{"formula": "CHCHNH on the Al/Ni-terminated (110) surface of NiAl", "xc": "r²SCAN+rVV10//rev-vdW-DF2", "remark": "the same calculation in rev-vdW-DF2 missed its lab check", "formation energy w.r.t. CH4(g) + NH3(g) + H2(g) [eV]": 2.54}
{"formula": "dissociative attachment of a free electron to GaI2 (gas phase, products GaI⁻ and I)", "xc": "CCSD(T)//ωB97X-D3(BJ)", "remark": "not checked against measurements", "thermochemical threshold at 0 K [eV]": 0.46}
{"formula": "Ir(111), with a quarter layer of O in fcc hollows (2×2)", "case": "C atom (in C4H12NSi; bonded to 3 H and Si; one of 2 alike) of reacted SiMe3(NMe2) (split into C4H12NSi (on Ir and O) and CH3 (on O)), coverage 0.98 per nm²", "xc": "RPBE ΔSCF on r²SCAN+rVV10 geometries", "remark": "not checked against measurements; other products may be lower; the hole is probably overscreened in this small cell", "C 1s core-level shift vs. C bound to 3 H and Si in gas-phase DMATMS after adding the work function of the adsorbate-free surface [eV]": 0.05}
{"formula": "a-HfO2 (6.7 OH/nm²)", "case": "surface O atom (bonded to 2 Hf; accepting an H bond from N; 1.4 Å below the adsorbate-free surface's top heavy atom) beside reacted Sn(NMe2)4 (turned into C8H25N4Sn (with H from the slab, on Hf and O)), surface coverage 0.84 nm⁻²", "xc": "r²SCAN on r²SCAN+rVV10 geometries", "remark": "one small patch, and a learned potential made the glass; other products may be lower", "initial-state Bader charge of O (no core hole) [e]": -1.26, "Q_Bader of O (final state, incl. core-hole charge) [e]": -0.76}
{"formula": "otherwise H-passivated 4H-SiC(0001) surface with bilayer-high steps", "case": "reaction H2(g) + Cl* → H* + HCl(g) (exchange with a surface group; the two bonds swap partners) at a surface C atom at a step's edge, C-H at a neighbouring site, 2.62 nm² periodic surface cell", "xc": "rev-vdW-DF2//r²SCAN+rVV10", "remark": "not checked against measurements; other bonds change too", "energy change on going from the separated reactants to the separated products [eV]": -1.06, "reaction energy from separated reactants to adsorbed products, before desorption [eV]": -1.25, "desorption energy of the volatile product [eV]": 0.19}
{"formula": "aqueous Ge(SiH3)(OH)2-SiH3 + HF reaction (Ge–Si cleavage, SiGe cluster model)", "case": "adduct-free direct alternative to the lowest reaction path identified, at 1 M etchant with 3 more explicit waters", "xc": "ωB97M-V/C-PCM//B3LYP-D4", "remark": "this method missed its lab check; ωB97M-V's barriers for Ge and SiGe are far above those from measured etch rates", "Gibbs free energy barrier at 25 °C (largest rise from the reactants or any preceding minimum) [kJ/mol]": 157.5}
{"formula": "clean germanium (001) surface with a 2×1 reconstruction", "case": "reaction C2H2(g) → C2H2* (addition to dangling bonds; one C atom bonds to each site) at neighbouring atoms of two dimers in one row (bare Ge and bare Ge), surface cell area 2.56 nm²", "xc": "r²SCAN+rVV10", "final-state C–Ge bond length (shorter of the two bonds formed) [Å]": 2.00, "larger of the two new carbon–germanium bond lengths in the product structure [Å]": 2.01}
{"formula": "Ru substituted at the Ti position in non-crystalline Ti38B25N37", "case": "site-averaged", "xc": "PBEsol on r²SCAN geometries", "remark": "not checked against measurements; a learned potential made the glass; some hops differ from the host atom's; sites were chosen for an easy hop of the host's atom", "binding energy to a neighboring Ti vacancy (positive = attractive) [eV]": -0.13}
{"formula": "Hf6NiSb2", "sg": "P-62m", "case": "r2SCAN structure", "xc": "hybrid DFT (HSE06)", "Sharvin conductance per unit area through the (0001) plane [×10¹⁵ S/m²]": 0.762, "Sharvin conductance per unit area through the (10-10) plane [×10¹⁵ S/m²]": 0.130, "Sharvin conductance per unit area through the (11-20) plane [×10¹⁵ S/m²]": 0.129, "Sharvin conductance per unit area through the (10-11) plane [×10¹⁵ S/m²]": 0.671}
{"formula": "Zn(C2O4)2(H2O)²⁻ (aq)", "case": "trigonal bipyramidal, singlet, ligand bound by 4 carboxyl O; ligand, in any protonation state: oxalate", "xc": "ωB97M-V/SMD//B3LYP-D4 with no outer waters", "Zn partial atomic charge (IAO) [e]": 1.57, "mean intrinsic atomic orbital charge per oxalate ligand [e]": -1.82, "IAO charge on the water ligand [e]": 0.06, "highest IAO charge on any H atom [e]": 0.437}
{"formula": "a parallel bilayer of MoS2 in AbA BcB stacking", "case": "at +4% biaxial strain, sites lettered from the bottom, anions in capitals", "xc": "HSE06 on r²SCAN+rVV10 geometries", "remark": "not checked against measurements", "vacuum-aligned VBM at Γ (upper-side vacuum) [eV]": -5.774, "layer-resolved VBM weight (layer 1, numbered bottom to top) [%]": 46, "layer-resolved VBM weight (layer 2, numbered bottom to top) [%]": 55, "E_CBM(K) − E_vac (top side) [eV]": -4.976, "wavefunction weight on layer 1 from the bottom at the conduction band edge E_c [%]": 100, "wavefunction weight on layer 2 from the bottom at the conduction band edge E_c [%]": 0.00}
{"formula": "the gas-phase ion-pair formation e⁻ + TaMeCl3 → TaMeCl2⁺ + Cl⁻ + e⁻", "xc": "r²SCAN-D4//ωB97X-D3(BJ)", "remark": "not checked against measurements", "thermochemical threshold at 0 K [eV]": 8.16}